Simulation summary

## InGaZnO4 (space group P2/m), Mn on Ga's site, Ga and Zn ordered in rows, charge +2, spin 1, about Cs symmetry, nucleus: In with 6 O at 2.15 to 2.34 Å, 3.61 Å from the atom with the most spin
DD-PBE0 on HSE06 geometries results
indium-115 quadrupole coupling constant eQV_zz/h: 235 MHz
local spin population from Voronoi analysis: 0.003 electrons

## boron carbide (space group Cm), Mo_i defect
r²SCAN with HSE06 band edges results
remark: a lower state may be missing; less sure for a partly filled d or f shell; an unsure finite-size correction; a charge may not be stable; the host's gap may be too narrow
trap level Et − Ev (+2/+1): 1.46 eV
trap depth Ec − Et (+2/+1): 2.34 eV

## one V atom on free-standing nanoporous graphene with a H-terminated one-ring pore (6 C atoms removed, 6 rim atoms each bonded to one H)
rev-vdW-DF2 on r²SCAN+rVV10 geometries results
remark: not checked against measurements
ΔE‡ for passage through the sheet, relative to the landing site: 1.03 eV

## reaction RuCl2* + H* → RuCl* + HCl* on Ru/Si-terminated CsCl-type RuSi(110)
rev-vdW-DF2 results
remark: this method missed its lab check
Ea relative to separately adsorbed reactants: 1.55 eV

## CaAg (space group Cmcm), (101) single crystal, transport along [10-1], fully diffuse surface scattering (p = 0)
r²SCAN + a Boltzmann size-effect model results
remark: not checked against measurements; its bulk resistivity comes from a calculation that missed its lab check
square-wire resistivity at 295 K and 5 nm linewidth: 42.9 uOhm cm
square-wire resistivity at 295 K and 10 nm linewidth: 26.8 uOhm cm
square-wire resistivity at 295 K and 20 nm linewidth: 18.5 uOhm cm

## In-Ga-Zn oxide (amorphous, 5:1:6 metal atomic ratio), In atom (bonded to 6 O; 3.94 Å from the defect) at an O vacancy (charge 0; the missing O was bonded to 3 In and 1 Zn; nearest metals In at 1.5 Å, Zn at 1.8 Å, In at 2.3 Å, In at 2.9 Å and Zn at 3.3 Å)
HSE06 on r²SCAN geometries results
remark: such values missed their lab check, which had only other elements; a learned potential made the glass
¹¹⁵In nuclear quadrupole coupling constant (C_Q): -94 MHz

## Mo (110), bare, reaction HfCp(OMe)3 → Hf(OMe)3* + C5H5* (HfCp(OMe)3 = (cyclopentadienyl)trimethoxohafnium), A = 1.12 nm² per cell
optB88-vdW//r²SCAN+rVV10 results
remark: not checked against measurements
adsorbed-product state energy with respect to the isolated reactants: -3.19 eV

## wurtzite zinc oxide (space group P6_3mc), Na_Zn defect, charge -1, atom: O with 3 Zn at 1.91 to 1.92 Å and 1 Na at 2.18 Å, 2.2 Å from the defect
HSE06 ΔSCF on r²SCAN geometries results
remark: such values missed their lab check
change in oxygen 1s binding energy from its perfect-crystal value: -1.12 eV

## oxidation of the Ge–Ge bond in the germanium cluster model GeHF2–GeH3 by HO2⁻ in aqueous solution, with 3 extra water molecules treated explicitly, 1 mol L⁻¹ etchant, oxidation via a multistep mechanism
ωB97M-V/SMD//B3LYP-D4 results
remark: this method missed its lab check; probably too high, as this functional overestimates saddles with a long O-O bond
ΔG‡ of TS2 for Ge–O formation with Ge–Ge cleavage, O–O cleavage and H transfer at 25 °C, measured from the separated reactants: 60.4 kJ mol⁻¹

## 4H-silicon carbide (space group P6_3mc), Li_C defect, Wyckoff 2a site with 4 Si neighbours, mean distance 1.89 Å, chemical potentials set to the elemental phases
rev-vdW-DF2 with HSE06 band edges results
remark: not checked against measurements
formation energy (EF = Eg/2): 5.58 eV
most stable charge state with the Fermi level at midgap: 1 e

## a free-standing (101) film of 8 cation layers cut from polar orthorhombic (Pca21) Hf0.5Zr0.5O2, polar axis c, Hf and Zr in alternate planes, with 2 H2O taken up on each face per 37 Å² cell
PBEsol on r²SCAN+rVV10 geometries results
remark: not checked against measurements; it may have no barrier to the lower form; sensitive to the arrangement of H; only metastable
vacuum level difference between the polar faces (positive minus negative): -2.76 eV

## tantalum hemicarbide (space group P-3m1), ruthenium impurity atoms dissolved, chemical-potential range limited by precipitation of the pure elements or by vacancies forming spontaneously, without other compounds as competing phases
r2SCAN meta-GGA results
remark: this method missed its lab check; this route is in doubt
activation energy for Ta-vacancy-mediated diffusion at equilibrium under Ta-rich conditions, referenced to the most stable site: 8.16 eV
activation energy for Ta-vacancy-mediated diffusion at equilibrium under C-rich conditions, referenced to the most stable site: 7.06 eV

## zinc blende indium arsenide, Ge_As defect, defect charge -1, concentration 1e20 cm⁻³, carrier-phonon scattering not included
HSE06 (partly with r²SCAN force constants) + T-matrix and Boltzmann transport results
remark: the same calculation in r2SCAN missed its lab check on dopants that give free carriers; the defect's scattering is probably a little low; the change in the bonds probably reaches beyond the atoms calculated
avg. phonon-defect relaxation rate 1/τ_def (f = 0.5 THz): 0.0064 ns⁻¹
avg. phonon-defect relaxation rate 1/τ_def (f = 1 THz): 0.22 ns⁻¹
avg. phonon-defect relaxation rate 1/τ_def (f = 1.5 THz): 9.9 ns⁻¹
avg. phonon-defect relaxation rate 1/τ_def (f = 2 THz): 9.4 ns⁻¹

## copper (space group Fm-3m), Ar_i defect, most stable site, Ar takes a site of Cu and pushes that atom out, Ar next to 13 Cu, host Cu displaced off the lattice sites
r2SCAN meta-GGA results
remark: rough, from a coarse k-mesh
trace of the relaxation volume tensor: 37.2 Å^3

## gas-phase reaction HfI4 + SiCl(OSiH3)3 → HfClI3 + SiI(OSiH3)3, second reactant: a molecular model of a chloride; surface modeled: silica
ωB97X-D3(BJ) results
molar reaction entropy ΔrS at T = 298 K and p = 1 bar: 1.8 J/(mol K)
ΔZPE of reaction: -0.1 kJ mol⁻¹

## (0001) surface of β-Si3N4 with NH2 and NH coverages of 6.0 and 6.0 nm⁻², adsorbed product of the step N-Hf(NEtMe)3* + NH3 → N-Hf(NH2)(NEtMe)2* + HNEtMe (earlier: Hf(NEtMe)4 binds at N-H and loses NEtMe as HNEtMe), coverage = 0.67/nm2
r²SCAN on r²SCAN+rVV10 geometries results
remark: the product may have lower forms
vacuum level with the adsorbate relative to that of the adsorbate-free surface: 0.57 eV